[r²SCAN] W₂Cr₂N₃ in P-3m1: energy of formation = -0.58 eV/atom
[r²SCAN] iridium trioxide in Fd-3m: density = 6.34 g/cm³, energy above competing phases = 191 meV/atom, cohesive energy = 4.44 eV/atom, states at Fermi level = 0.73 per eV per atom
[r²SCAN] Mn₂Ca₂C₃ in C2/m: bulk modulus = 100 GPa
[r2SCAN+U] Sc₂FeYO₆ in Ibca: volume = 12.3 Å³/atom
[r2SCAN+rVV10] SbAsTe₂Se in Pnma: shear modulus = 12 GPa, Young's modulus = 30 GPa
[r²SCAN] Pd₃BaSi₅ in Amm2: energy of formation = -0.34 eV/atom
[r²SCAN] AlPa₂C₂ in Cmcm: density = 10.13 g/cm³, energy above competing phases = 98 meV/atom, cohesive energy = 6.72 eV/atom, states at Fermi level = 0.57 per eV per atom
[r²SCAN] CoSr₅P₄ in Pnma: largest atomic moment = 1.83 μB, magnetisation = 0.00 T, lead of parallel spins over the best other order = -69 meV per magnetic atom
[r²SCAN] Nb₈C in P2₁: volume = 16.8 Å³/atom
[r²SCAN] PdFe₆ in Cmmm: largest atomic moment = 3.13 μB, magnetisation = 2.31 T, size of the spin polarisation at Fermi level = 42 %, lead of parallel spins over the best other order = 64 meV per magnetic atom
[r²SCAN] GaAuPd₂O₅ in C2/m (remark: the magnetic order is undecided): largest atomic moment = 0.24 μB, magnetisation = 0.00 T, size of the spin polarisation at Fermi level = 0.00 %, lead of parallel spins over the best other order = -3.4 meV per magnetic atom
[r²SCAN] Ir₂O₃F in P2/m: density = 10.21 g/cm³, energy above competing phases = 86 meV/atom, cohesive energy = 4.91 eV/atom, states at Fermi level = 0.33 per eV per atom
[rev-vdW-DF2] PaBiCl₈ in Pnma: density = 3.71 g/cm³, energy above competing phases = 48 meV/atom
[r2SCAN+rVV10] CuPdP in P-62m: calculated band gap = 0.00 eV
[r2SCAN+U] Mo₂MgO₄ in Fd-3m: density = 5.49 g/cm³
[r²SCAN] GeRuSiO₆ in P2₁: volume = 10.9 Å³/atom
[r2SCAN+rVV10] ZnSnS in P21: volume = 24.8 Å³/atom
[r2SCAN+rVV10] MoSiO5 in Cc: density = 3.75 g/cm³, energy above competing phases = 41 meV/atom, cohesive energy = 6.04 eV/atom
[r²SCAN] V₂C₁₈SbTe₃ in P-3m1: calculated band gap = 0.00 eV
[r2SCAN+DMFT at 600 K with J = 0 eV and a fixed double counting] NiFeAs₂ in P2₁/m, j: 0.0, double counting: fixed, bands: r2scan, kelvin: 600: magnetic ions' share of the states at the poorer edge of the gap by DMFT, taken as 0 if there is no gap or a wide band sets it = 0.00 %
[GGA-PBEsol] Nb₂RuSr₂KO₉ in P2/m, (0 0 1) face: surface energy = 1.20 J/m2
[r2SCAN+U+rVV10] SnFeLaO₅ in P2₁2₁2₁: calculated least direct gap = 2.98 eV
[r2SCAN+DMFT at 600 K with a fixed double counting] Fe3CoAl4 in I4/mmm, double counting: fixed, bands: r2scan, kelvin: 600: magnetic ions' share of the states at the poorer edge of the gap by DMFT, taken as 0 if there is no gap or a wide band sets it = 0.00 %
[r²SCAN] Si₂O₃F₂ in R-3m: density = 2.49 g/cm³, energy above competing phases = -15 meV/atom, cohesive energy = 5.97 eV/atom
[r²SCAN] HgBrF₂ in P2₁/c: volume = 22.4 Å³/atom
[r2SCAN+U] Cu2BeO4 in Fd-3m: largest atomic moment = 1.01 μB, magnetisation = 0.77 T, lead of parallel spins over the best other order = 7 meV per magnetic atom
[HSE] AlGaCuPN₄ in Pc: calculated least direct gap = 3.65 eV, calculated band gap with spin-orbit coupling = 3.38 eV
[r2SCAN+rVV10] Hg₅Pd₃Te in Ima2: net moment = 0.00 μB/atom
[r²SCAN] Ga₂RhV in P-3m1: density = 8.14 g/cm³, energy above competing phases = 68 meV/atom, cohesive energy = 4.40 eV/atom, states at Fermi level = 0.51 per eV per atom
[r²SCAN] CuSr₄O₅ in P2/m: density = 5.24 g/cm³, energy above competing phases = 74 meV/atom, cohesive energy = 5.03 eV/atom
[r2SCAN+U] K₂Co(SeO₄)₂·2H₂O in P-1: energy of formation = -1.29 eV/atom
[r²SCAN] Pd₅MoTe in P4/mmm: bulk modulus = 138 GPa